Computed values

strontium hafnium titanium oxide (Sr2HfTiO6) [Fm-3m, no. 225], (001) in-plane biaxial strain of -1% by GGA-PBEsol => theoretical density 6.566 g/cc, average nearest-neighbor distance 2.117 Å, shortest Sr nearest-neighbour distance 2.798 Å, longest Sr bond length in the first coordination shell 2.820 Å, strain perpendicular to the (001) plane 0.548 %
CuSbSe2 [P21/m] by PBE+D3(BJ) => theoretical density 6.315 g/cc, average nearest-neighbor distance 2.537 Å, unit cell dimension a 6.520 Å, b lattice parameter 3.996 Å, unit-cell parameter c 6.930 Å, angle β between the conventional lattice vectors a and c 90.80 degrees
La-Pt compound La3Pt2 [R-3, no. 148] by r²SCAN => theoretical density 9.596 g/cc, average nearest-neighbor distance 3.003 Å, unit cell dimension a 9.137 Å, unit-cell parameter c 17.38 Å, Pt-site bond length averaged over the 9 nearest neighbours 3.145 Å
rubidium magnesium fluoride (RbMgF3) [Pm-3m, no. 221] by LDA => theoretical density 4.394 g/cc, average nearest-neighbor distance 2.155 Å, unit cell dimension a 3.979 Å, Mg-site bond length averaged over the 6 nearest neighbours 1.990 Å